First-principles data

* GaInZnP₄H₄ in I4̄: derived from a search for surface states (r²SCAN) surface-to-bulk band gap ratio (semilocal DFT) 90 %
* Y₂Zr₂O₇ (yttrium zirconate) in Fd3̄m: derived from a search for surface states (r²SCAN) (remark: a learned potential puts a cut that couldn't be used 0.30 J/m² lower) surface-to-bulk band gap ratio (semilocal DFT) 55 %
* rock-salt SrO in Fm-3m: derived from a search for surface states (r²SCAN) surface-to-bulk band gap ratio (semilocal DFT) 79 %
* Ba2As2O7 in C2/c: derived from a search for surface states (r²SCAN) surface-to-bulk band gap ratio (semilocal DFT) 93 %
* GaBe₂PN₄ in Pc: derived from a search for surface states (r²SCAN) surface-to-bulk band gap ratio (semilocal DFT) 54 %
* Zn₂Cd₂TeSe₃ in C2: derived from a search for surface states (r²SCAN+rVV10) (remark: may differ on a face or cut of like energy) surface-to-bulk band gap ratio (semilocal DFT) 100 %
* Mg2CdZn2S5 in C2: derived from a search for surface states (r²SCAN) (remark: may differ on a face or cut of like energy) surface-to-bulk band gap ratio (semilocal DFT) 98 %